DFT results

[r2SCAN+rVV10] WMoSi4 (Cmmm), (010) surface, 7.8 Å film: density of states N(E) averaged over approximately E_F ± 0.2 eV = 0.360 states/eV per atom
[GGA-PBEsol] (100) PtTiSi2 surface (Pmn21, no. 31), 5.3 Å film: density of states N(E) averaged over approximately E_F ± 0.2 eV = 0.920 states/eV per atom